crystal, space group, theory, volume per atom [Å^3/atom]
manganese(III) sulfate, "R-3, rhombohedral", DFT-r2SCAN, 12.8